| Compound | Case | Functional | Remark | Result |
|---|---|---|---|---|
| (323) twin boundary in MoSi$_2$ with the C11b structure | - | PBEsol | not checked against measurements | specific grain boundary energy 1.619 J m-2 |
| Σ9 (114)[1-10] symmetric tilt grain boundary in diamond-cubic C | - | PBEsol | not checked against measurements; a lower structure may exist | specific grain boundary energy 2.365 J m-2 |
| (30-32)/(30-32) symmetric tilt interface with common [1-210] axis between two grains of hcp Zr | - | RPBE | the same calculation in r2SCAN missed its lab check; a lower structure may exist; may depend on the cell's size | specific grain boundary energy 0.502 J m-2 |
| Σ25 (534)[11-2] symmetric tilt grain boundary in diamond-cubic Si | - | HSE06 | not checked against measurements | specific grain boundary energy 0.841 J m-2 |
| Σ85 (13 1 0)[001] symmetric tilt grain boundary in bcc W | - | PBEsol | the same calculation in r2SCAN missed its lab check | specific grain boundary energy 1.602 J m-2 |
| the Σ7 (321)[-111] symmetric tilt grain boundary in fcc Rh | - | r2SCAN | this method missed its lab check | specific grain boundary energy 1.348 J m-2; excess volume per unit area 0.25 Å |
| asymmetric (-1 1 0)/(0 0 -1) boundary in a 90.0° [110] tilt bicrystal of CsCl-type RuAl | - | r2SCAN | not checked against measurements | interfacial energy of the grain boundary 1.55 J m-2 |
| Σ31 (651)[-111] symmetric tilt grain boundary in bcc Nb | - | r2SCAN | this method missed its lab check; may depend on the cell's size | interfacial energy of the grain boundary 0.813 J m-2; excess volume per unit area 0.08 Å |
| asymmetric 61° (2 4 -3)/(-1 -5 3) boundary in a C54-type TiSi$_2$ bicrystal | a < b < c setting | PBEsol | not checked against measurements | interfacial energy of the grain boundary 1.5 J m-2 |
| Σ37 (743)[-111] symmetric tilt grain boundary in CsCl-type RhAl | - | RPBE | not checked against measurements; may depend on the cell's size | specific grain boundary energy 1.070 J m-2 |
| the (101)[010] symmetric tilt grain boundary in β-Sn | - | RPBE | the same calculation in r2SCAN missed its lab check; sensitive to the k-points | specific grain boundary energy 0.078 J m-2 |
| fcc Ir [111]-tilt asymmetric GB (-1 7 -6)/(-2 3 -1) (33.3°) | - | RPBE | not checked against measurements | interfacial energy of the grain boundary 1.76 J m-2 |
| the Σ9 (221) twin boundary in B20 CoSi | - | RPBE | not checked against measurements | specific grain boundary energy 1.079 J m-2 |
| Σ5 (001) twist grain boundary in CsCl-type NiAl | - | RPBE | not checked against measurements | specific grain boundary energy 0.990 J m-2 |
| Σ3 (22-1)/(001)[1-10] asymmetric tilt grain boundary in rock-salt TiC | - | r2SCAN | not checked against measurements | interfacial energy of the grain boundary 2.373 J m-2; excess volume per unit area 0.29 Å |
| the asymmetric 43.1° grain boundary (3 -15 5)/(13 -9 3) (Σ37) in L12 Al3Sc | - | PBEsol | not checked against measurements | interfacial energy of the grain boundary 1.18 J m-2 |
| the Σ17 (334)[1-10] symmetric tilt grain boundary in bcc Ta | - | PBEsol | the same calculation in r2SCAN missed its lab check; a lower structure may exist; may depend on the cell's size | specific grain boundary energy 1.426 J m-2 |
| the asymmetric 46.4° grain boundary (12 -11 5)/(16 -3 -5) (Σ29) in fluorite CoSi2 | - | PBEsol | not checked against measurements; a lower structure may exist | interfacial energy of the grain boundary 1.27 J m-2 |
| Σ83 (119)[1-10] symmetric tilt grain boundary in fluorite NiSi2 | - | RPBE | not checked against measurements | specific grain boundary energy 0.766 J m-2 |
| β-Ga$_2$O$_3$ twin boundary with twin plane (001) | - | RPA | not checked against measurements; a coarse k-mesh | specific grain boundary energy 0.970 J m-2 |
| (312) twin boundary in rutile SnO2 | - | r2SCAN | not checked against measurements; a lower structure may exist; may depend on the cell's size | specific grain boundary energy 1.971 J m-2; excess volume per unit area 0.05 Å |
| (110) twinning interface in monoclinic HfO$_2$ | - | HSE06 | not checked against measurements; a lower structure may exist | specific grain boundary energy 0.519 J m-2 |
| the Σ25 (710)[001] symmetric tilt grain boundary in bcc Mo | - | PBEsol | the same calculation in r2SCAN missed its lab check | specific grain boundary energy 1.738 J m-2 |
| (30-31)[1-210] symmetric tilt grain boundary in AlB2-type TiB2 | - | RPBE | not checked against measurements | specific grain boundary energy 2.687 J m-2 |